Within HSE06 (partly with r2SCAN force constants) + T-matrix and Boltzmann transport, a Zn interstitial in zinc-blende InAs (charge +2, no free-carrier scattering, 1e20 defects/cm³) (remark: the same calculation in r2SCAN missed its lab check on dopants that give free carriers; the defect's scattering is probably a little low) is found to have a 200 K lattice thermal conductivity of 23.3 W m-1 K-1, a 400 K lattice thermal conductivity of 12.7 W m-1 K-1 and a 600 K lattice thermal conductivity of 8.59 W m-1 K-1.
Y on Si's site in 4H-SiC [P63mc] (4H polytype, quasi-cubic (k) Si site, neutral, 1 unpaired electron, 1e20 defects/cm³, averaged over directions) was studied in r2SCAN + T-matrix and Boltzmann transport (remark: this method missed its lab check; leaves out scattering by the defect's spin or reorientation; rough, as its electronic state depends on the k-points), where its 200 K lattice thermal conductivity equals 197 W m-1 K-1, its 400 K lattice thermal conductivity equals 109 W m-1 K-1 and its 600 K lattice thermal conductivity equals 79.3 W m-1 K-1.